Simulation summary

Q: What does PBEsol give for polar orthorhombic (Pca21) HfO2 with Ca on 3.12% of the cation sites and compensating vacancies on 1.56% of the O sites ((111) film at +2% biaxial strain, one quasi-random Hf31CaO63 cell, uniform polarization reversal through the tetragonal structure) (remark: not checked against measurements; the tetragonal structure is no minimum here, so the path may pass by others)?
A: The switching barrier is 45.0 meV per formula unit, the energy of the reversed state relative to the start, with the dopants left in place is 9.2 meV per formula unit and the spontaneous polarization (half the charge switched along c) is 45.0 μC/cm².

Q: What does PBE0-D3(BJ)/SMD//B3LYP-D4 give for Sn–O hydrolysis (cluster: Sn(OH)3-OSn(OH)3, model for: SnO2, reagent and solvent: water) (1 further explicit water, in pure water, hydrolysis) (remark: this method missed its lab check; the change with temperature is unreliable; the metal has fewer neighbors than in many solids, so may react far more easily than its film; the metal may hold too few waters; ωB97M-V's barriers on metals are below measured ones; forms with a further bridge, which can be much lower, were left out)?
A: The log10 of the Eyring rate per bond in s⁻¹ (80 °C, in pure water) is 8.8 and the log10 of the Eyring rate per bond in s⁻¹ (160 °C, in pure water) is 9.5.

Q: What does r²SCAN+rVV10 give for the reaction O-H* + Hf(NEtMe)4 → O-Hf(NEtMe)3* + HNEtMe (Hf(NEtMe)4 = tetrakis(ethylmethylamido)hafnium) at a full inhibitor layer of acetic acid (bound by AcOH + OH* → C2H3O2* + H2O; 6.7 per nm²), less one molecule per cell, on OH-terminated amorphous HfO2 (6.7 OH nm⁻²) (simulation cell cross-section 1.19 nm²) (remark: not checked against measurements; a surface atom is drawn up, over an unknown barrier; one patch of a glass that a learned potential made)?
A: The reaction energy (from the separated reactants to the adsorbed products) is -0.72 eV.

Q: What does RPBE//rev-vdW-DF2 give for atomic hydrogen on the cobalt/silicon-terminated CoSi(100) surface precovered with oxygen at 7.7 atoms/nm² (cell cross-section 1.17 nm^2) (remark: the same calculation in rev-vdW-DF2 missed its lab check on clean surfaces; the surface itself rearranges; the layer rearranges into a lower form than its reference; an adsorbed state may be short-lived; the layer has a lower arrangement that the search missed)?
A: The formation energy (against H2(g)) is -0.32 eV and the change in adsorption energy from the clean surface (positive if weaker) is -0.21 eV.

Task: estimate the RPBE + Boltzmann transport with electron-phonon scattering result for ScAg2In [#225] (remark: the same calculation in r2SCAN missed its lab check on Hall coefficients for a constant mean free path).
Answer: ordinary weak-field Hall coefficient at 295 K (negative if electron-like) 0.718 ×10⁻¹⁰ m³/C and phonon-limited Hall mobility at 295 K 3.3 cm²/(V s)

Task: estimate the PBEsol ΔSCF on r²SCAN geometries result for Li on Zr's site in monoclinic ZrO2 [P21/c] (charge -3, atom: O with 2 Zr at 1.97 to 2.05 Å and 1 Li at 2.02 Å, 2.0 Å from the defect) (remark: such values missed their lab check).
Answer: core-level O 1s binding-energy shift (relative to the same site in the perfect crystal) -1.11 eV and core-level O 1s binding-energy shift (relative to the mean over O's sites in the perfect crystal) -1.33 eV

Task: estimate the r²SCAN on r²SCAN+rVV10 geometries result for one H2O molecule in amorphous SiO2 of ordinary density, built by bond switching (at one cell's lowest site, centred 2.67 Å from the nearest atom of the undisturbed glass, closest contact H to O 1.87 Å) (remark: not checked against measurements; the glass is a bond-switching model).
Answer: solution energy (from the free gas, negative if bound) -0.41 eV

Q: What does RPBE at r²SCAN's lattice give for a Ga–H defect pair (Ga_Si–H_i) in 4H-silicon carbide (4H polytype, charge 0, C1 symmetry, local vibrational mode: the 3rd highest of 3, a bend or wag of H across its bond to C, in a phonon gap) (remark: its lab check passed, but had no case like this)?
A: The harmonic wavenumber is 652 cm-1.

Q: What does B2GP-PLYP-D3(BJ)//ωB97X-D3(BJ) give for gaseous HNSi (name: iminosilylene)?
A: The vertical ionization energy is 10.49 eV and the adiabatic ionization energy is 10.19 eV.

Q: What does r²SCAN with semicore states give for an O atom (bonded to 2 In and 2 Zn at 1.99 to 2.19 Å) in amorphous In-Ga-Zn oxide (In:Ga:Zn = 3:1:1) (defect-free, quenched sample 4) (remark: such values missed their lab check; a learned potential made the glass)?
A: The quadrupole coupling C_Q of ¹⁷O is 2.14 MHz.

Q: What does B2GP-PLYP-D3(BJ)//ωB97X-D3(BJ) give for the electron-induced dipolar dissociation of gaseous TiClBr2 into Cl⁻ and TiBr2⁺ (remark: not checked against measurements)?
A: The thermochemical threshold energy at 0 K is 8.90 eV.

Q: What does PBEsol ΔSCF on r²SCAN+rVV10 geometries give for a Si atom (bonded to 3 H and N; Si-N 1.74 Å; one of 2 alike) of intact adsorbed trisilylamine on Ru(0001) surface with a 1/4 ML p(2×2) oxygen adlayer in hcp hollow sites (adsorbed at a surface density of 0.99 × 10¹⁴ per cm²) (remark: its lab check passed, but had no case like this; at best metastable, as a reacted form is lower)?
A: The core-level Si 2p3/2 binding energy (from the Fermi level, calibrated to one measured line) is 101.00 eV.